{"compound": "amorphous multicomponent oxide with In, Ga and Zn cations in a mole ratio of 3:1:1", "system": "O atom (bonded to 3 In and 1 Ga; 3.56 Å from the defect) at interstitial H (charge -1; as H on metal; nearest metals In at 1.8 Å, Ga at 1.8 Å, In at 3.1 Å, Ga at 3.1 Å and In at 3.4 Å)", "method": "HSE06 on r2SCAN geometries", "remark": "such values missed their lab check; a learned potential made the glass; usually not the lowest form at this charge", "¹⁷O quadrupolar coupling constant C_Q [MHz]": 2.98}